First-principles data

* exposed (100) plane of delta-phase ZnCl$_2$, reaction Zn(acac)* + Cl* → Zn vacancy + ZnCl(acac)(g) at a top Zn atom (originally bonded to 4 Cl), 1.82 nm² surface cell: RPBE//r2SCAN+rVV10 (remark: not checked against measurements) etch product desorption energy 0.45 eV
* atomic O adsorbed on Ru(0001) precovered with 0.6 cymene per nm², 1.59 nm² cell, cymene: p-cymene: rev-vdW-DF2 smallest bond length between O of the adsorbate and Ru of the surface 1.99 angstrom
* SiO$_2$ glass of ordinary density modelled by the bond-switching method, one H2 molecule: r2SCAN+rVV10 (remark: this method missed its lab check on average over such films; the glass is a bond-switching model; in some cells what the saddle joins is unconfirmed) 5-cell median of the bottleneck energy on the easiest permeation path through the glass, relative to the permeant in vacuum 0.17 eV, ZPE-corrected E$_a$ for permeation (energy maximum on the lowest-barrier route through the amorphous solid, relative to the free gaseous permeant, median of 5 cells) 0.26 eV, diffusion energy barrier ΔE$_{diff}$ (top of the easiest pathway through the glass, with the lowest-energy site as zero), median value for 5 cells 0.31 eV, ZPE-corrected E$_a$ for diffusion (energy maximum on the lowest-barrier route through the amorphous solid, relative to the deepest site, median of 5 cells) 0.36 eV
* process e⁻ + CHF=CH → C$_2$HF⁻ + H (DEA, gas phase), parent molecule: 2-fluorovinyl radical: ωB97M-V//ωB97X-D3(BJ) (remark: not checked against measurements) 0 K thermochemical threshold energy 2.32 eV
* SrAl$_2$Si$_2$ (space group P$\bar{3}$m1), r2SCAN-optimized geometry: r2SCAN with spin–orbit coupling + Boltzmann transport with a constant mean free path (remark: the same calculation in r2SCAN missed its lab check; the mean Hall coefficient's sign depends on the scattering that is assumed; so anisotropic that a polycrystal's value can lie far from the mean) effective carrier density derived from the magnitude of the averaged Hall coefficient at 295 K 0.180 ×10²² cm⁻³, Hall mobility at 295 K divided by the mean free path in nm 2.41 cm²/(V s)
* Sn-doped antipolar orthorhombic Pbca Hf$_{0.5}$Zr$_{0.5}$O$_2$ with 18.8% of the cation sites occupied by Sn, 0 GPa, Hf$_{13}$Zr$_{13}$Sn$_6$O$_{64}$ quasirandom supercell, single configuration: r2SCAN+rVV10 CN_eff(O) 3.5, mean bond distance of O to its bonded neighbours 2.137 angstrom
* AlN(10-10), with one NH2 on each top Al and one H on each top N, band of the Al-N stretch of NH2 bonded to Al (mixed with the motion of the slab's own bonds; one mode per cell) at the reacting site after the step N-H* + HfCl4 → N-HfCl3* + HCl, 0.9 nm² cell: DFT-PBEsol (remark: the product may have lower forms) ω$_{harm}$ 718 cm⁻¹
* Cs/1T-PtSe$_2$ monolayer with one upper-face Se monovacancy (one Cs atom, no substrate): rev-vdW-DF2 on r2SCAN+rVV10 geometries (remark: the same calculation in r2SCAN+rVV10 missed its lab check) maximum binding energy over all sites, relative to the free atom (positive = bound) 2.86 eV, penetration transition-state energy vs. free atom 2.19 eV, most favourable site energy, adatom on the perfect sheet taken as zero -0.91 eV, energy at the top of the pass-through path measured from the adatom state on the pristine monolayer 4.14 eV
* cyclo[CCCH(O)CHCHCH] surface species on rhodium (211): rev-vdW-DF2 net QTAIM charge on the adsorbate -0.89 e, Δφ on adsorption at 1.07 nm² per adsorbate -0.61 eV, highest harmonic vibrational frequency of the adsorbate 3058 cm⁻¹
* fluorinated silica glass (SiOF) at 7 at.% F (simulated as Si$_{36}$F$_8$O$_{68}$), reaction Si-F + H2 → Si-H + HF of one molecule with one Si-F bond, at one bond of length 1.59 Å chosen for a low saddle-point energy, nearest-neighbour distances of the attacked Si 1.59 Å (F) and 1.60, 1.60, 1.62 Å (O), leaving F coordinated to 1 Si: rev-vdW-DF2 on r2SCAN+rVV10 geometries (remark: not checked against measurements; the glass is a bond-switching model) encounter complex energy relative to the infinitely separated molecule and glass -0.13 eV
* reaction IrO(Cp)* → Ir(Cp)* + O* on Ir(111): harmonic transition-state theory on r2SCAN+rVV10//rev-vdW-DF2 (remark: the same calculation in rev-vdW-DF2 missed its lab check on barriers; the barrier may be far too high, as the path may not begin at the reactant's lowest pose) log10 k$_f$(200 °C) in s⁻¹ 7.3, log10 k$_f$(300 °C) in s⁻¹ 8.5, log10 k$_f$(400 °C) in s⁻¹ 9.4, log10 of the backward rate constant in site⁻¹ s⁻¹ at 300 °C and unit coverages 5.3
* gas-phase dissociation CuCp(SMe2) → Cu(SMe2) + Cp: PBE0-D3(BJ)//ωB97X-D3(BJ) (remark: not checked against measurements) bond cleavage energy at 0 K 3.28 eV
* gaseous Y(MeCp)3⁻, doublet, anion of: tris(methylcyclopentadienyl)yttrium: ωB97X-D3(BJ) (remark: more diffuse functions might bind the anion more) Hirshfeld charge of the yttrium atom 0.40 e, least positive Hirshfeld charge on one methylcyclopentadienyl ligand -0.47 e, most positive Hirshfeld charge on one methylcyclopentadienyl ligand -0.46 e, Hirshfeld spin population on the Y atom 0.57, Hirshfeld spin population on each methylcyclopentadienyl ligand 0.14
* amorphous In-Zn-O with In:Zn = 1:1, In atom (bonded to 5 O; to 6 O without the defect; 3.31 Å from the defect) at interstitial H (charge +1; as a hydroxyl; nearest metals In at 2.6 Å, Zn at 2.6 Å, In at 2.7 Å, In at 2.9 Å and In at 3.0 Å): LAK on r2SCAN geometries (remark: such values missed their lab check, which had only other elements; a learned potential made the glass; includes a lasting rearrangement of the glass) ¹¹⁵In nuclear quadrupole coupling constant (C_Q) -149 MHz
* 4H-SiC, missing C atom, 4H polytype, charge -1, spin 1/2, on the quasi-cubic site of C, about Cs symmetry, nucleus: C with 4 Si at 1.86 to 1.89 Å, 3.73 Å from the atom with the most spin, mean of 2 alike: hybrid DFT (HSE06) isotropic ¹³C hyperfine coupling constant 2.18 MHz, anisotropic ¹³C HFC A$_{aniso}$ (A∥ = A$_{iso}$ + 2A_aniso) 1.03 MHz, N↑ − N↓ in the atom's Voronoi cell 0.009 electrons, spin-up minus spin-down p occupation in the atom's PAW sphere 0.005 electrons
* fluorinated ZnO(10$\bar{1}$0) in the wurtzite structure, 11.9×10¹⁴ F/cm², ligand transfer F* + In(CH3)3 → CH3* + InF(CH3)2, which hands CH3 to a top Zn atom (originally bonded to 4 F and 1 O), 1.34 nm² surface cell: r2SCAN+rVV10 (remark: the surface is metastable, as it has a lower form) C-Zn separation at the saddle point (bond formed in the reaction) 2.66 angstrom, In-F separation at the saddle point (bond formed in the reaction) 2.35 angstrom, interatomic In-C distance in the activated complex (bond cleaved by the reaction) 2.24 angstrom, F–Zn distance at the saddle point, shorter of two bonds broken by the reaction 1.98 angstrom, F-Zn distance at the transition state, a bond that the reaction breaks, longer of two 2.00 angstrom, ω$_{imag}$ at the TS, lower bound on its absolute value 57 cm⁻¹